When Re on Ga's site in GaAl7N8 in Cm (an ordered alloy) is calculated with DD-RSH-CAM, the d_min(Re–N), q = +1 is 1.92 Å, the Re displacement from the ideal lattice site, charge state +1 is 0.25 Å, the d_min(Re–N), q = 0 is 1.99 Å, the Re displacement from the ideal lattice site, charge state 0 is 0.38 Å, the d_min(Re–N), q = -1 is 2.10 Å and the Re displacement from the ideal lattice site, charge state -1 is 0.12 Å.